Relaxed structures from a DFT study of Ta(N(CH3)2)5(NH3) adsorbed on N-terminated ε-TaN(10-11)

They can include metastable forms and reference structures, such as a clean host or a free molecule. Learned potentials proposed many of the starting structures, and made any amorphous part.

A slab (C10H33N90Ta85), relaxed in rev-vdW-DF2 with the first 98 atoms held:
218
Lattice="14.9646 0 0 -5.2147 13.088 0 0 0 30" pbc="T T F"
N 11.251 1.442 6
N 1.955 3.312 6
N 7.623 5.182 6
N -1.673 7.051 6
N 3.996 8.921 6
N 9.664 10.791 6
N 0.368 12.661 6
Ta 7.607 0.112 6.553
Ta 13.276 1.981 6.553
Ta 3.98 3.851 6.553
Ta 9.648 5.721 6.553
Ta 0.352 7.59 6.553
Ta 6.02 9.46 6.553
Ta -3.276 11.33 6.553
N 3.023 0.073 6.961
Ta 1.599 1.541 6.961
N 8.692 1.943 6.961
Ta 7.267 3.411 6.961
N -0.604 3.812 6.961
Ta -2.029 5.281 6.961
N 5.064 5.682 6.961
Ta 3.64 7.15 6.961
N 10.732 7.552 6.961
Ta 9.308 9.02 6.961
N 1.436 9.422 6.961
Ta 0.012 10.89 6.961
N 7.105 11.291 6.961
Ta 5.68 12.76 6.961
Ta 4.886 1.101 7.369
Ta 10.555 2.971 7.369
Ta 1.259 4.841 7.369
Ta 6.927 6.711 7.369
Ta -2.369 8.58 7.369
Ta 3.3 10.45 7.369
Ta 8.968 12.32 7.369
N -0.182 1.239 7.922
N 5.487 3.109 7.922
N 11.155 4.979 7.922
N 1.859 6.848 7.922
N 7.527 8.718 7.922
N -1.769 10.588 7.922
N 3.9 12.457 7.922
N 6.716 0.673 8.447
N 12.385 2.542 8.447
N 3.089 4.412 8.447
N 8.757 6.282 8.447
N -0.539 8.151 8.447
N 5.129 10.021 8.447
N -4.167 11.891 8.447
Ta 8.741 1.212 9
Ta -0.555 3.081 9
Ta 5.113 4.951 9
Ta 10.782 6.821 9
Ta 1.486 8.69 9
Ta 7.154 10.56 9
Ta -2.142 12.43 9
Ta 12.029 0.772 9.408
N 4.157 1.173 9.408
Ta 2.733 2.641 9.408
N 9.826 3.043 9.408
Ta 8.401 4.511 9.408
N 0.529 4.912 9.408
Ta -0.895 6.381 9.408
N 6.198 6.782 9.408
Ta 4.773 8.251 9.408
N -3.098 8.652 9.408
Ta 10.442 10.12 9.408
N 2.57 10.521 9.408
Ta 1.146 11.99 9.408
N 8.239 12.391 9.408
Ta 0.352 0.332 9.816
Ta 6.02 2.201 9.816
Ta 11.689 4.071 9.816
Ta 2.393 5.941 9.816
Ta 8.061 7.811 9.816
Ta -1.235 9.68 9.816
Ta 4.433 11.55 9.816
N 10.248 0.469 10.369
N 0.952 2.339 10.369
N 6.62 4.209 10.369
N 12.289 6.078 10.369
N 2.993 7.948 10.369
N 8.661 9.818 10.369
N -0.635 11.688 10.369
N 7.85 1.772 10.894
N -1.446 3.642 10.894
N 4.223 5.512 10.894
N 9.891 7.382 10.894
N 0.595 9.251 10.894
N 6.263 11.121 10.894
N -3.033 12.991 10.894
Ta 4.206 0.442 11.447
Ta 9.875 2.312 11.447
Ta 0.579 4.181 11.447
Ta 6.247 6.051 11.447
Ta -3.049 7.921 11.447
Ta 2.619 9.79 11.447
Ta 8.288 11.66 11.447
Ta 9.548 5.606 11.847
N 1.657 6.003 11.844
N -1.962 9.745 11.848
N 14.595 0.39 11.858
Ta 13.183 1.866 11.854
N 5.294 2.266 11.859
Ta 3.881 3.738 11.855
N 10.971 4.143 11.859
Ta 0.246 7.478 11.853
N 7.334 7.875 11.857
Ta 5.921 9.344 11.851
Ta -3.379 11.213 11.853
N 3.709 11.613 11.857
Ta 2.296 13.084 11.852
Ta 1.49 1.425 12.263
Ta 7.155 3.298 12.266
Ta 12.842 5.184 12.289
Ta 3.529 7.036 12.266
Ta 9.193 8.913 12.265
Ta -0.102 10.785 12.263
Ta 5.567 12.647 12.266
N 11.39 1.574 12.792
N 2.09 3.445 12.791
N 7.763 5.314 12.792
N -1.535 7.182 12.823
N 4.136 9.051 12.797
N 9.8 10.923 12.799
N 0.509 12.798 12.791
N 3.303 0.955 13.329
N 8.969 2.826 13.335
N 5.347 6.567 13.339
N 11.005 8.443 13.325
N 1.72 10.323 13.322
N 7.383 12.175 13.337
N -0.314 4.713 13.454
Ta 5.374 1.602 13.935
Ta 11.032 3.473 13.918
Ta 1.787 5.328 13.904
Ta 7.415 7.209 13.932
Ta -1.883 9.081 13.901
Ta 3.79 10.951 13.936
Ta 9.462 12.814 13.936
Ta -0.739 2.868 14.249
Ta 10.591 6.654 14.249
Ta 1.336 8.52 14.232
Ta 8.557 1.029 14.272
N 0.777 1.536 14.319
N 6.43 3.42 14.323
Ta 4.941 4.776 14.28
N 12.054 5.289 14.273
N 2.815 7.145 14.325
N 8.464 9.024 14.31
Ta 6.973 10.379 14.272
N -0.821 10.907 14.321
Ta -2.323 12.252 14.272
N 4.843 12.771 14.324
Ta 11.954 0.736 14.589
Ta 2.662 2.6 14.592
Ta 8.323 4.48 14.593
Ta 4.697 8.22 14.602
Ta 10.37 10.07 14.612
Ta 1.076 11.958 14.591
Ta -1.076 6.371 14.78
N 12.47 2.565 15.148
N -0.4 8.23 15.126
N 6.803 0.697 15.16
N 3.167 4.439 15.162
N 8.845 6.304 15.162
N 5.221 10.045 15.162
N -4.072 11.914 15.159
H 0.327 5.704 16.162
H 9.963 9.023 16.586
H -0.88 9.069 16.61
H -2.355 9.693 16.639
H 12.365 4.31 16.676
H 11.265 5.691 16.855
N -1.658 6.232 16.959
C -0.358 5.599 17.116
C 12.212 5.262 17.207
H -0.4 4.509 17.281
H 0.771 8.389 17.348
N -1.578 9.45 17.291
H 9.361 6.833 17.498
C 10.262 9.287 17.654
H -4.054 10.173 17.656
H -1.212 10.337 17.657
H 0.288 6.084 17.864
H 9.301 9.566 18.125
H 12.101 5.048 18.28
N 10.863 8.133 18.285
C 1.016 8.432 18.416
C 9.825 7.111 18.462
H 1.893 7.772 18.575
H 1.36 9.463 18.649
H 10.235 6.21 18.929
Ta -2.14 7.988 18.913
H 9.017 7.507 19.111
N -0.1 8.026 19.259
H -0.752 5.259 19.661
H -0.45 10.277 20.049
H -1.691 11.565 20.049
N -2.455 9.591 20.084
H 12.787 4.356 20.248
N -2.388 6.473 20.222
H -3.993 11.057 20.193
C -1.577 5.277 20.383
H 10.419 9.365 20.352
C -1.428 10.564 20.447
C 0.405 7.83 20.619
C -3.737 10.059 20.601
H 1.138 7.001 20.653
H 0.933 8.734 20.981
H 10.928 7.417 21.167
H 10.949 5.642 21.304
C 11.585 6.548 21.288
H -0.409 7.612 21.321
H -1.144 5.234 21.401
H -1.345 10.67 21.545
H -3.69 10.163 21.702
H 12.077 6.623 22.279
